trigonal ZrSi$_{5}$C$_{3}$Ge$_{3}$ (P3m1)
functional: SevenNet-0 (machine-learned potential)
elastic stiffness c44: 19.10 GPa